ZrReS₄ [No. 12], 2D form, 1 layer by r2SCAN+rVV10 => density of electronic states g(E) within roughly 0.2 eV on either side of the Fermi level 0.422 states/eV per atom